Computed values

Calculations on a slab model of the (100) surface of intermetallic CaZn₂Al₂ (about 8 Å thick, with Ge for the outermost Al) with r2SCAN meta-GGA (remark: doubtful) yield a density of states within about 0.2 eV of the Fermi level of 0.304 states/eV per atom.
Calculations on the (010) face of GeSiCSn (Pmm2) (9.4 Å film) with HSE12s yield a density of states within about 0.2 eV of the Fermi level of 0.280 states/eV per atom.
With rVV10, we obtain for a freestanding sheet of vanadium manganese telluride VMn₃Te₈ (R3̄m) (2 layers) a density of states within about 0.2 eV of the Fermi level of 0.504 states/eV per atom, a spin polarisation near the Fermi level of 43.32 % and a largest spin moment on one atom of 3.153 μB.
Calculations on the (110) face of intermetallic Rh₅Ni (P4/mmm) (5.7 Å film) with BEEF-vdW (remark: doubtful) yield a density of states within about 0.2 eV of the Fermi level of 1.761 states/eV per atom.
Calculations on the (110) face of intermetallic HfTi₃Ga₂ (Pmc2₁) (9.5 Å film) with rev-vdW-DF2 yield a density of states within about 0.2 eV of the Fermi level of 1.235 states/eV per atom.
Calculations on the (001) face of orthorhombic perovskite CaCrO₃ (7.8 Å film) with vdW-DF-C09 (remark: not the ground state) yield a density of states within about 0.2 eV of the Fermi level of 0.572 states/eV per atom, a spin polarisation near the Fermi level of 99.90 % and a largest spin moment on one atom of 2.295 μB.
With DFT-LDA, we obtain for the (110) face of intermetallic Sr₄Mg₃Ag (P4/mmm) (14.3 Å film) a density of states within about 0.2 eV of the Fermi level of 0.784 states/eV per atom.
Calculations on intermetallic Co₃Pd₂Ni₃ (R3m) with DFT (PBEsol) yield a density of states within about 0.2 eV of the Fermi level of 1.193 states/eV per atom, a spin polarisation near the Fermi level of -69.28 % and a largest spin moment on one atom of 1.794 μB.
Calculations on intermetallic VPd (P4/mmm) with HSE06 hybrid DFT yield a density of states within about 0.2 eV of the Fermi level of 0.648 states/eV per atom and a mean Fermi velocity of 5.457 10⁵ m/s.
With r2SCAN meta-GGA, we obtain for the (101̄0) face of intermetallic BaMgAu₂Zn₂ (P3̄m1) (11.7 Å film) (remark: doubtful) a density of states within about 0.2 eV of the Fermi level of 0.422 states/eV per atom.
With HSE06 hybrid DFT, we obtain for the scandium tin nitride Sc₂SnN (R3̄m) a density of states within about 0.2 eV of the Fermi level of 0.239 states/eV per atom and a mean Fermi velocity of 6.896 10⁵ m/s.
Calculations on the (112̄0) face of intermetallic Mg₅Zn (P6̄m2) (4.7 Å film) with r2SCAN+D3(BJ) (remark: doubtful) yield a density of states within about 0.2 eV of the Fermi level of 0.538 states/eV per atom.
With HSE06 hybrid DFT, we obtain for a slab model of the (101) surface of vanadium molybdenum silicide VMo₄Si₃ (about 11 Å thick (on the ordered crystal's own axes), with W for the outermost Mo) a density of states within about 0.2 eV of the Fermi level of 0.559 states/eV per atom.
Calculations on the (001) face of hafnium nitride Hf₂N (Pnnm) (6.4 Å film) with BEEF-vdW yield a density of states within about 0.2 eV of the Fermi level of 0.854 states/eV per atom.
Calculations on the (110) face of intermetallic CaMgAu₂ (P4/mmm) (4.8 Å film) with r2SCAN+SOC (remark: doubtful) yield a density of states within about 0.2 eV of the Fermi level of 0.673 states/eV per atom.
Calculations on intermetallic VCr₂ (I4/mmm) with DFT (PBEsol) yield a density of states within about 0.2 eV of the Fermi level of 0.491 states/eV per atom and a mean Fermi velocity of 5.505 10⁵ m/s.
With HSE06 hybrid DFT, we obtain for intermetallic Sc₅Ru₄Au (P4/mmm) a density of states within about 0.2 eV of the Fermi level of 0.397 states/eV per atom.
With DFT (PBEsol), we obtain for the (11-20) surface of Y4Ag2InGa (R-3m) (12.8 Å film) a density of states within about 0.2 eV of the Fermi level of 0.836 states/eV per atom.
With WC, we obtain for the (010) face of rhodium silicide Rh₅Si₃ (Pbam) (5.1 Å film) a density of states within about 0.2 eV of the Fermi level of 0.673 states/eV per atom.
Calculations on the (001) face of intermetallic Ca₄IrPt (C2/c) (5.2 Å film) with DFT-LDA yield a density of states within about 0.2 eV of the Fermi level of 0.378 states/eV per atom.
With DFT (PBEsol), we obtain for the (110) surface of YPt2Ge (Pnma) (7.6 Å film) a density of states within about 0.2 eV of the Fermi level of 0.494 states/eV per atom.
Calculations on the (100) face of hafnium ruthenium silicide HfRu₂Si₂ (I4/mmm) (6.1 Å film) with DFT (PBEsol) yield a density of states within about 0.2 eV of the Fermi level of 0.598 states/eV per atom.
With BEEF-vdW, we obtain for the zirconium tantalum nitride ZrTa₂N (P4/nmm) a density of states within about 0.2 eV of the Fermi level of 0.660 states/eV per atom.
Calculations on the (010) face of intermetallic BaPtAuBi₂ (P2₁/m) (9.8 Å film) with DFT-LDA yield a density of states within about 0.2 eV of the Fermi level of 0.420 states/eV per atom.